First-principles data

formula	space group	theory	result
triclinic lithium diarsenate	P$\bar{1}$	DFT (r2SCAN)	average volume of lithium atoms by Bader partitioning 3.1 Å^3; average volume of arsenic atoms by Bader partitioning 7.7 Å^3; average volume of oxygen atoms by Bader partitioning 17.6 Å^3
cubic AuV$_6$Ge	Pm$\bar{3}$	DFT (r2SCAN)	average volume of vanadium atoms by Bader partitioning 11.9 Å^3; average volume of gold atoms by Bader partitioning 22.4 Å^3; average volume of germanium atoms by Bader partitioning 19.4 Å^3